We ran HSE on O interstitial near the amorphous Al₂O₃/amorphous In₃GaZn₂O₈ interface (depth 2.4 Å in a-In₃GaZn₂O₈ from interface 1, q = +2: 2 Ga and 1 O neighbours, q = -2: 2 Ga and 1 Zn neighbours) (remark: one site in one model; the glass itself may hold the carrier; the defect moves or rebonds away from this site; not converged with the cell's size; this method missed its lab check; includes rebonding) and found that its mass-weighted structural difference between the equilibrium geometries in charge states +2 and +1 is 23.0 amu^½ Å.

We ran r²SCAN+rVV10 on a C atom (in C4H10AlO; bonded to 3 H and Al) of the adsorbed product of the step O-H* + AlMe2(OiPr) → O-AlMe(OiPr)* + CH4 on (1̄11)-oriented monoclinic HfO₂ with a hydroxylated surface holding 2.3 terminal OH, 2.3 bridged OH and 2.3 H₂O per square nanometre (at a coverage of 0.76/nm²) (remark: the product may have lower forms) and found that its length of the shortest carbon–hydrogen bond is 1.09 Å, its maximum C–H bond length is 1.10 Å, its bond distance R(C–Al) is 1.96 Å and its height above the topmost non-hydrogen atom of the adsorbate-free surface is 2.6 Å.

We ran r²SCAN on a Ga atom (bonded to 4 O; 3.88 Å from the defect) at interstitial H (charge -1; as a hydroxyl; nearest metals Ga at 2.3 Å, Ga at 2.5 Å, Ga at 2.5 Å, Zn at 3.0 Å and Zn at 3.5 Å) in amorphous Ga-Zn mixed oxide with a molar Ga-to-Zn ratio of 1:2 (remark: such values missed their lab check; a learned potential made the glass; metals trap two of the electrons, and in HSE06 such forms are almost never as stable as charge +1) and found that its C_Q(⁷¹Ga) is 14.7 MHz and its quadrupole asymmetry parameter η is 0.52.

When tetragonal magnesium difluoride (P4₂/mnm, No. 136) (rutile-type structure, uniaxial tension along [110], other stresses relaxed) is calculated with GGA-PBEsol (remark: past the first instability in r2SCAN), the true stress at 10% elongation is 12.4 GPa, the true stress at 12.5% elongation is 13.3 GPa, the true stress at 15% elongation is 13.6 GPa and the true stress at 17.5% elongation is 13.2 GPa.

We ran ωB97M-V/C-PCM//B3LYP-D4 on the aqueous cleavage of the Si-O bond of Si(OH)F2-OH by HO2⁻ (keeping its O-O bond) (3 additional explicit water molecules, 1 M etchant, associative mechanism) (remark: this method missed its lab check; the change with temperature is unreliable) and found that its common logarithm of the transition-state theory (TST) rate per bond per second in 1 molar etchant at 80 °C is -0.5.

When a Ge vacancy near the interface of SiO2 on Ge(001) (4.9 Å into the Ge from interface 1, at a site bonded to 4 Ge) is calculated with HSE (remark: one site in one model; this method missed its lab check), the isotropic Ge-73 hyperfine coupling constant of the atom with the largest spin density, charge state -3 is -178.5 MHz.

When near-interface N vacancy in SiO₂/GaN(11̄00) (0.5 Å into GaN from interface 1, local environment 3 Ga + 1 Si) is calculated with r²SCAN (remark: one site in one model; one charge is only metastable; the same calculation in HSE06 missed its lab check), the Fermi level position above the GaN VBM where the stable charge state changes between -1 and -2 is 3.48 eV.

We ran r²SCAN+rVV10//rev-vdW-DF2 on H atom transfer from adsorbed CH₃CH₂CH₃ to the Al-terminated Ni₂Al₃(101̄1) surface, leaving CH₃CHCH₃* (remark: not checked against measurements) and found that its reaction energy E_rxn, non-interacting separate adsorbates is -0.47 eV.

When a Mg vacancy paired with a F substitutional on O in rocksalt magnesia (charge +2, spin 3/2, about C2v symmetry, nucleus: O with 6 Mg at 2.08 to 2.14 Å, 2.93 Å from the atom with the most spin, mean of 4 alike) is calculated with HSE (remark: HSE06, which gave the structure, may spread the hole too far), the smallest-magnitude principal value of the ¹⁷O hyperfine tensor is 1.10 MHz, the ¹⁷O HFC principal value Aii (second largest in magnitude) is 1.10 MHz, the principal component of A(¹⁷O) with the largest absolute value is -4.44 MHz and the core correction A1c to the ¹⁷O Fermi-contact hyperfine coupling is 1.48 MHz.

When a Cl atom (in a molecule with no bond to the surface; bonded to Hf; one of 2 alike) of intact adsorbed HfCp2Cl2 on β-Si₃N₄(0001) surface with 6.0 NH₂ and 6.0 NH groups per nm² (at a coverage of 0.67/nm²) is calculated with r²SCAN ΔSCF on r²SCAN+rVV10 geometries (remark: its lab check passed, but had no case like this), the binding energy Eb of the chlorine 2p3/2 level with respect to the vacuum level of the surface without adsorbates (calibrated to one measured line) is 203.11 eV.

When an adlayer of CHC on the Al-terminated (110) facet of ZrAl₃ in the D0₂₃ structure (cell cross-section 1.47 nm^2) is calculated with optB88-vdW//rev-vdW-DF2 (remark: not checked against measurements; the surface itself rearranges; lies above a mixture of thinner and denser layers in rev-vdW-DF2), the ΔEf per adsorbate at 10.9 nm^-2 vs. CH₄(g) and H₂(g), mean is 3.29 eV.

We ran PBE0-D3(BJ) on r²SCAN+rVV10 geometries on the reaction Si-O + HBr → Si-Br + H-O of one molecule with one Si-O bond in amorphous MgSiO3 (at one 1.64 Å bond picked for a low transition state, with the attacked Si bonded to 4 O, and the leaving O to 2 Si and 1 Mg at angles of 124° and 130° to the bond) (remark: not checked against measurements; a learned potential made the glass; other bonds change too; the search is unsure in glasses with a metal) and found that its pre-reactive complex energy relative to the separated reactants (free molecule and empty glass) is 0.78 eV.

We ran HSE06-D3(BJ)//r²SCAN+rVV10 with a ωB97M-V cluster correction on the reaction Sn-O-H* + Ti(OMe)4 → Sn-O-Ti(OMe)3* + MeOH (next cycle's ligand exchange; following O-H* + SnCl4 → O-SnCl3* + HCl and then O-SnCl3* + H2O → O-SnCl2(OH)* + HCl and then O-SnCl2(OH)* + H2O → O-SnCl(OH)2* + HCl and then O-SnCl(OH)2* + H2O → O-Sn(OH)3* + HCl; the grafted Sn is bonded to one O and one OH of the surface) on α-cristobalite SiO₂(101) slab with 4.9 single Si–OH groups per square nanometer of surface (slab area 1.63 nm² per cell) (remark: r2SCAN+rVV10 missed its lab check on barriers; a lower path may exist; other bonds change too; the starting surface has a lower form) and found that its intrinsic activation energy (adsorbed state to transition state) is 0.86 eV, its transition state energy ETS referenced to the non-interacting reactants is -1.16 eV, its reverse energy barrier from the product state before desorption is 0.38 eV and its overall kinetic barrier (largest E_later − E_earlier over all pairs of states, counting desorption) is 1.53 eV.

When an O atom (bonded to 4 In; 3.27 Å from the defect) at an O vacancy holding one H (charge -1; as H on metal; the missing O was bonded to 4 In; nearest metals In at 1.7 Å, In at 2.3 Å, In at 2.4 Å, In at 2.7 Å and In at 3.2 Å) in amorphous In-Ga mixed oxide with a molar In-to-Ga ratio of 3:1 is calculated with r²SCAN (remark: not checked against measurements; a learned potential made the glass; it may ionize in a larger cell; metals trap two of the electrons, and in HSE06 such forms are almost never as stable as charge +1; without the cell's charged background, about 0.2 eV higher per unit of positive charge; with the core hole its sign may differ), the initial-state O 1s core-level binding energy shift relative to the O average in the defect-free film is -0.20 eV and the initial-state O 1s core-level binding energy shift relative to the same atom in the defect-free structure is -0.01 eV.

When an N atom (bonded to 2 Si at 1.62 to 1.65 Å with an angle of 132°; 3.8 Å from the defect's centre; 2.6 Å into the amorphous Si3N4 from the interface) at a Si dangling bond (backed by two N and one O) with As in place of the Si (charge -2; at the interface) in a stack of SiO₂/Si₃N₄ interface is calculated with PBEsol ΔSCF on HSE06 geometries (remark: atoms' shifts narrowly missed their lab check; one small model of the interface), the N 1s core-level shift with respect to the mean binding energy in the interior of a-Si₃N₄ without the defect is -2.67 eV, the initial-state contribution to the N 1s core-level shift relative to the mean line position inside defect-free amorphous Si₃N₄ is -2.70 eV and the final-state term in ΔEB(N 1s), taking the interior mean of the defect-free amorphous Si₃N₄ as zero is 0.03 eV.

When the recoil ejection of SO3 from the surface of monolayer of MoS2, then modified (S replaced by 2 O: 5.7 per nm²) (kick along the outward normal to the group SO3 as a whole with ligands that it shared with its neighbours, which has 1 S-O and 1 O-Mo bonds to the surface and whose S lies 0.71 Å below the highest atom, 1.40 nm² cell at 0 K) is calculated with PBEsol on r²SCAN geometries (remark: not checked against measurements), the energy cost of removing a neutral SO₃ group with both fragment and surface held rigid is 3.18 eV.

We ran r²SCAN+rVV10 on a near-interface hydrogen interstitial in a-HfO₂/ML-WS₂ (monolayer WS₂, 0.4 Å from interface 2, O CN = 1 at q = +1, Hf CN = 1 at q = -1) (remark: one site in one model; a metastable level in HSE06; the same calculation in HSE06 missed its lab check) and found that its energy separation from the monolayer WS₂ VBM up to the (0/-1) transition level is 0.84 eV.

We ran ωB97X-D3(BJ) on the first-order saddle point along the gas-phase silylation pathway from SiH₂I₂ + SiHCl₃ to SiH₂ISiCl₃ + HI (reaction path with 2S+1 = 1) and found that its abs(ν_imag) is 786 cm-1, its d(Si–H) of the additional bond between the reactants is 1.66 Å, its order of the additional silicon-hydrogen bond between the two reacting species from Mayer analysis is 0.33, its d(I–Si) of the additional bond between the reactants is 3.77 Å, its order of the additional iodine-silicon bond between the two reacting species from Mayer analysis is 0.12 and its Hirshfeld fragment charge (first reactant) is -0.16 e.

When an ordered monolayer of the carboxylic acid C9H18O2 (R-COOH → RCOO* + H*, R = octyl, H* on a surface anion) on bare tetragonal SrTiO3(001), SrO-ended (packing density 3.3 molecules/nm², 1 per supercell) is calculated with rev-vdW-DF2 (remark: not checked against measurements), the SAM formation energy per molecule vs the unfunctionalized surface and gas-phase precursor (negative if exothermic) is -2.80 eV and the reaction energy per unit area relative to the uncoated surface and gas-phase molecules (negative = favorable) is -9.3 eV/nm².

When I randomly substituted for Mo in cubic molybdenum (Im3̄m, No. 229) (defect-to-lattice-site ratio 3.0:100) is calculated with r²SCAN on PBEsol geometries, the electronic density of states at the Fermi energy, N(EF) is 0.56 states/(eV atom).

We ran LAK on r²SCAN geometries on an O atom (bonded to 1 In and 2 Ga; 2.52 Å from the defect) at interstitial H (charge -1; as H on metal; nearest metals In at 1.7 Å, Ga at 2.3 Å, Ga at 2.7 Å, Ga at 2.9 Å and Ga at 3.0 Å) in amorphous In-Ga oxide (In:Ga = 1:5) (remark: such values missed their lab check; a learned potential made the glass; usually not the lowest form at this charge; includes a lasting rearrangement of the glass; the sign means little, as η is near 1) and found that its ¹⁷O QCC (C_Q) is -4.84 MHz.

When the reaction Mo(NH3)I4* → Mo(NH3)I3* + I* on Mo/N-terminated β-Mo2N(001) is calculated with harmonic transition-state theory on RPBE//rev-vdW-DF2 (remark: close to its periodic image, so may depend on the cell's size; no saddle, as the path falls straight to the products; a reactant or product has no intact minimum; further bonds break past the saddle), the 300 °C reverse rate constant per site at unit coverages, log10(k/s⁻¹) is 13.1.

When an In atom (with a share of the trapped electrons; neighbours O at 2.08, 2.11 and 2.28 Å; nearest metal In at 2.82 Å; 3.17 Å from the defect) at interstitial H (charge -1; as a hydroxyl; nearest metals In at 2.6 Å, In at 2.7 Å, In at 3.2 Å, In at 3.2 Å and In at 3.4 Å) in amorphous In-Zn oxide (In:Zn = 1:1) is calculated with LAK on r²SCAN geometries (remark: such values missed their lab check, which had only other elements; a learned potential made the glass; it may ionize in a larger cell; metals trap two of the electrons, and in HSE06 such forms are almost never as stable as charge +1), the ¹¹⁵In C_Q is 365 MHz and the quadrupole asymmetry parameter η is 0.87.

When OOH/Ir(111) with 3.1 acac nm⁻² preadsorbed (1.61 nm² cell, acac: acetylacetonate) is calculated with RPBE//rev-vdW-DF2 (remark: the same calculation in rev-vdW-DF2 missed its lab check on clean surfaces; the layer rearranges into a lower form than its reference; an adsorbed state may be short-lived; the layer has a lower arrangement that the search missed; the search may have missed a lower arrangement of the layer), the formation energy with H₂O(g) and H₂(g) as reference states is 4.41 eV.

When As in an interstitial position in wurtzite aluminium nitride (charge state 0, 1 unpaired electron, defect density 1e20 cm⁻³, isotropic average) is calculated with HSE06 (partly with r²SCAN force constants) + T-matrix and Boltzmann transport (remark: the same calculation in r2SCAN missed its lab check; leaves out scattering by the defect's spin or reorientation), the κL (300 K, boundary MFP 20 nm) is 24.2 W/(m·K), the κL (300 K, boundary MFP 100 nm) is 43.3 W/(m·K) and the κL (300 K, boundary MFP 1000 nm) is 62.7 W/(m·K).

We ran r²SCAN+rVV10 on initially bare ZrN(100), after adsorbing 7.2 S per nm² (0.84 nm² cell) (remark: a rebuilt layer, which a real surface needn't reach; from a provisional projection; the slab may be too thin) and found that its average Zr-N back-bond ICOHP before surface modification (bonds that stay intact, surface Zr that receives 1 added S) is -3.69 eV and its final-state average ICOHP of the unbroken back bonds to N of surface Zr atoms having 1 added S neighbors is -3.71 eV.

We ran r²SCAN+rVV10 on the reaction ZrI3* + F* + HI(g) → ZrI4* + HF(g) at a top Zr atom (originally bonded to 6 F) on amorphous ZrF₄ (1.39 nm^2 surface supercell) (remark: not checked against measurements; one site of one small amorphous model) and found that its reaction energy of the ligand uptake step is 0.95 eV.

When the band of the Si-H stretch of SiH bonded to three Si (mixed with the As-H stretch of AsH2 bonded to Ge; 2 modes per cell) at the reacting site after the step AsH3(g) → AsH2* + H* (at two bonded surface atoms (bare Ge and bare Ge)) on otherwise hydrogen-terminated Si(110) surface (supercell cross-section 1.3 nm²) is calculated with rev-vdW-DF2 (remark: the product may have lower forms), the average length of the bonds undergoing the stretching vibration is 1.504 Å.

When HfO₂:La (Pca2₁, 12.5% cation-site substitution, 3.12% of O sites vacant for charge balance) ((001) film, in-plane biaxial strain 0%, a single quasi-random Hf₂₈La₄O₆₂ configuration, best (lowest) unconstrained path found for reversing P in 32 f.u.) is calculated with HSE06 on r²SCAN+rVV10 geometries (remark: not checked against measurements), the transition-state energy for polarization switching, relative to the initial polar state is 77.4 meV per formula unit.

When a single Al adatom on Rh(111) is calculated with GGA-PBEsol, the closest Rh separation at the diffusion saddle point (lowest-barrier hop) is 2.34 Å, the saddle-point height over the outermost atom of the clean surface, lowest-energy hopping path is 1.87 Å, the Bader charge at the saddle point of the lowest-barrier hop is 1.15 e and the adatom spin moment magnitude (Hirshfeld) at the lowest-barrier hopping saddle point is 0.00 Bohr magnetons.

When the reaction 1/2 [Cu(iPr-amd)]2(g) + 3 AlH3(N(CH3)3)(g) → CuAl2(s) + AlH2(iPr-amd)(g) + 3 N(CH3)3(g) + 7/2 H2(g) (iPr-amd: N,N'-diisopropylacetamidinate) is calculated with r²SCAN+rVV10//rev-vdW-DF2 (remark: this method missed its lab check, putting depositions too far uphill), the Gibbs reaction energy at 200 °C, all gases at 1 bar each is -4.26 eV, the Gibbs reaction energy at 300 °C, all gases at 1 bar each is -4.76 eV and the Gibbs reaction energy at 400 °C, all gases at 1 bar each is -5.27 eV.

We ran HSE06-D3(BJ)//r²SCAN+rVV10 on the reaction AlMe2* → AlMe* + Me* (further dissociation; following AlMe3 → AlMe2* + Me*; the grafted Al is bonded to three O of the surface) on bare α-Al₂O₃ surface with (0001) orientation (periodic surface cell, 1.37 nm²) (remark: not checked against measurements; other bonds change too) and found that its Ea,rev is 0.44 eV.